compound  system  method  remark  result
formation of [Sn(C₂H₉N₂)(OH)(H₂O)₂]²⁺ from [Sn(H₂O)₅]²⁺ and C₂H₈N₂ with release of 2 H₂O in aqueous solution  ligand, in any protonation state: ethylenediamine  r2SCAN-D4/SMD//B3LYP-D4 with 12 explicit outer waters  the same calculation in ωB97M-V/SMD missed its lab check; the method's mean absolute error on like measurements is 2.9 log units; a structure keeps a stray imaginary mode  log₁₀ K_bind (25 °C) 8.3
reaction of [Zn(C₆H₅N₃)(H₂O)₅]²⁺ with C₆H₅N₃ in water to give [Zn(C₆H₅N₃)₂(H₂O)₄]²⁺ and H₂O  ligand, in any protonation state: benzotriazole  ωB97M-V/SMD//B3LYP-D4 with no outer waters  this method missed its lab check; the method's mean absolute error on like measurements is 9.3 log units  log₁₀ K_bind (25 °C) 1.2; standard Gibbs free energy of reaction at 25 °C -7.1 kJ mol⁻¹
binding of C₃H₂O₄²⁻ to [Cd(C₃H₂O₄)(H₂O)₆] in water to give [Cd(C₃H₂O₄)₂(H₂O)₃]²⁻ and 3 H₂O  ligand, in any protonation state: malonate  r2SCAN-D4/SMD//B3LYP-D4 with 12 explicit outer waters  the same calculation in ωB97M-V/SMD missed its lab check; the method's mean absolute error on like measurements is 2.9 log units; a structure keeps a stray imaginary mode  log₁₀ K_bind (25 °C) 0.4
the aqueous equilibrium [Sc(H2O)7]³⁺ + C6H4O2²⁻ ⇌ [Sc(C6H4O2)(H2O)4]⁺ + 3 H2O  ligand, in any protonation state: catecholate  DLPNO-CCSD(T)/CBS//B3LYP-D4 plus ωB97M-V/SMD solvation with no outer waters  the same calculation in ωB97M-V/SMD missed its lab check; the method's mean absolute error on like measurements is 9.5 log units  log₁₀ K_bind (25 °C) 39.6
ligand substitution in aqueous medium according to [Ce(C₂H₄NO₂)₂(H₂O)₅]⁺ + C₂H₄NO₂⁻ → [Ce(C₂H₄NO₂)₃(H₂O)₃] + 2 H₂O  ligand, in any protonation state: glycinate  PBE0-D3(BJ)/SMD//B3LYP-D4 with 12 explicit outer waters  the same calculation in ωB97M-V/SMD missed its lab check; the method's mean absolute error on like measurements is 3.3 log units  log₁₀ K_bind (25 °C) 0.5
inner-sphere complexation of [HfCl₂(H₂O)₅]²⁺ with Cl⁻ in water to give [HfCl₃(H₂O)₄]⁺ and H₂O  -  ωB97M-V/SMD//B3LYP-D4 with no outer waters  this method missed its lab check; the method's mean absolute error on like measurements is 9.3 log units  log₁₀ K_bind (25 °C) 9.7; standard Gibbs free energy of reaction at 25 °C -55.1 kJ mol⁻¹
binding of C₂H₃O₂⁻ to [Co(C₂H₃O₂)₂(H₂O)₄] in water to give [Co(C₂H₃O₂)₃(H₂O)₃]⁻ and H₂O  ligand, in any protonation state: acetate  ωB97M-V/SMD//B3LYP-D4 with 12 explicit outer waters  this method missed its lab check; the method's mean absolute error on like measurements is 2.5 log units  log₁₀ K_bind (25 °C) 1.6; standard Gibbs free energy of reaction at 25 °C -9.0 kJ mol⁻¹
ligand substitution in aqueous medium according to [Ga(C₂H₄NO₂)₂(H₂O)₂]⁺ + C₂H₄NO₂⁻ → [Ga(C₂H₄NO₂)₃] + 2 H₂O  ligand, in any protonation state: glycinate  LC-ωPBE-D3(BJ)/SMD//B3LYP-D4 with no outer waters  the same calculation in ωB97M-V/SMD missed its lab check; the method's mean absolute error on like measurements is 10.4 log units  log₁₀ K_bind (25 °C) 18.4
anation of [Ir(H₂O)₆]³⁺ by C₃H₃N₂⁻ in aqueous medium to yield [Ir(C₃H₄N₂)(OH)(H₂O)₄]²⁺ and H₂O  ligand, in any protonation state: pyrazole  PBE0-D3(BJ)/SMD//B3LYP-D4 with 12 explicit outer waters  the same calculation in ωB97M-V/SMD missed its lab check; the method's mean absolute error on like measurements is 3.3 log units; a structure keeps a stray imaginary mode  log₁₀ K_bind (25 °C) 21.6
complexation equilibrium [VO(H₂O)₅]²⁺ + C₆H₄O₂²⁻ ⇌ [VO(C₆H₄O₂)(H₂O)₃] + 2 H₂O in water  ligand, in any protonation state: catecholate  ωB97M-V/SMD//B3LYP-D4 with 12 explicit outer waters  this method missed its lab check; the method's mean absolute error on like measurements is 2.5 log units; a structure keeps a stray imaginary mode  log₁₀ K_bind (25 °C) 22.6; standard Gibbs free energy of reaction at 25 °C -129.0 kJ mol⁻¹
binding of C₃H₃N₂⁻ to [Au(C₃H₄N₂)(OH)] in water to give [Au(C₃H₃N₂)₂]⁻ and H₂O  ligand, in any protonation state: pyrazole  ωB97M-V/SMD//B3LYP-D4 with 12 explicit outer waters plus a DLPNO-CCSD(T) correction found without them  the same calculation in ωB97M-V/SMD missed its lab check; the method's mean absolute error on like measurements is 2.3 log units  log₁₀ K_bind (25 °C) 12.7
aqueous equilibrium [Pd(SO4)(H2O)3] + SO4²⁻ ⇌ [Pd(SO4)2(H2O)2]²⁻ + H2O  ligand, in any protonation state: sulfate  ωB97M-V/SMD//B3LYP-D4 with no outer waters  this method missed its lab check; the method's mean absolute error on like measurements is 9.3 log units  log₁₀ K_bind (25 °C) 9.4; standard Gibbs free energy of reaction at 25 °C -53.8 kJ mol⁻¹
the aqueous equilibrium [Pd(NO3)(H2O)3]⁺ + NO3⁻ ⇌ [Pd(NO3)2(H2O)2] + H2O  ligand, in any protonation state: nitrate  DLPNO-CCSD(T)/CBS//B3LYP-D4 plus ωB97M-V/SMD solvation with no outer waters  the same calculation in ωB97M-V/SMD missed its lab check; the method's mean absolute error on like measurements is 9.5 log units  log₁₀ K_bind (25 °C) 2.6
[Ba(H₂O)₉]²⁺(aq) + Cl⁻(aq) ⇌ [BaCl(H₂O)₇]⁺(aq) + 2 H₂O  -  ωB97M-V/C-PCM//B3LYP-D4 with no outer waters  the same calculation in ωB97M-V/SMD missed its lab check  log₁₀ K_bind (25 °C) 2.2
complexation reaction [Ce(H₂O)₈]³⁺ + C₄H₄O₅²⁻ = [Ce(C₄H₄O₅)(H₂O)₆]⁺ + 2 H₂O in water  ligand, in any protonation state: L-malate  r2SCAN-D4/SMD//B3LYP-D4 with no outer waters  the same calculation in ωB97M-V/SMD missed its lab check; the method's mean absolute error on like measurements is 10.1 log units; Ce's f orbital was held fixed, which can move it by several kJ/mol  log₁₀ K_bind (25 °C) 14.0
ligand substitution in aqueous medium according to [Fe(NO₃)(H₂O)₅]⁺ + NO₃⁻ → [Fe(NO₃)₂(H₂O)₃] + 2 H₂O  ligand, in any protonation state: nitrate  ωB97M-V/C-PCM//B3LYP-D4 with no outer waters  the same calculation in ωB97M-V/SMD missed its lab check  log₁₀ K_bind (25 °C) 4.6